{"formula": "monoclinic HfO2", "sg": "No. 14", "case": "neutral O monovacancy (4-fold site), 24-atom cell, Hf-rich growth conditions", "xc": "rVV10", "remark": "doubtful: it includes the strain energy of another functional's geometry", "E_form [eV]": 1.04}